In₄Ba₉ (I4/m) | r2SCAN+SOC | computed energy gap 0.00 eV
Ag₁₅Pt (P6̄m2), neutral Ag vacancy defect (v_Ag) (site 4 of 5), in the platinum-rich limit, using a cell of 32 atoms | PET-OMat-S (machine-learned potential) | defect formation enthalpy ΔHf 0.70 eV
InNi₂Np₂(100) slab (P4/mbm), 3.5 Å thick layer | r2SCAN (remark: not the ground state) | net spin moment 1.72 Bohr magnetons per atom
Ni3Ge2 (P2/c), As substituting for Ge (6-fold site), 1 in 12 | LDA (remark: doubtful: it includes the strain energy of another functional's geometry) | ΔE_sub 0.30 eV
TlHClBr(010) slab (Cm), 12.5 Å thick layer | r2SCAN | ionization energy 6.26 eV
zirconium disilicide (Cmcm), Sc substitutional on Zr (Sc_Zr), doped with 25% scandium | r2SCAN+SOC (remark: doubtful: the average over energy may be far from the value at the Fermi level itself, and can even change the other way) | average DOS within approximately ±0.4 eV of the Fermi level 0.184 states/eV per atom
CdHg2Zn2Se5 (Imm2), (010) surface, 4.2 Å film | HISS | ionization energy 6.15 eV
KTbS2 (R-3m) | r2SCAN | largest on-site spin moment 5.944 μB
ZnNb₄C₂P (P6̄m2), neutral Nb on the Zn site (Nb_Zn), 32-atom supercell, referenced to the pure elements | r2SCAN+SOC (remark: doubtful: it includes the strain energy of another functional's geometry) | defect formation enthalpy ΔHf 1.05 eV
AuIr₂La₃Mg₃(101̄0) slab (P6̄2m), 13.1 Å thick layer | HISS | E_vac − EF 2.36 eV
Zr6IrTeSe (P-62c) | PET-OMat-S (machine-learned potential) | vt (polycrystal) 2.351 km s⁻¹ | ΘD (elastic) 283.7 K
2H-CuYO₂(112̄0) slab (P6₃/mmc), 3.5 Å thick layer | PBEsol | CBM depth below vacuum 2.44 eV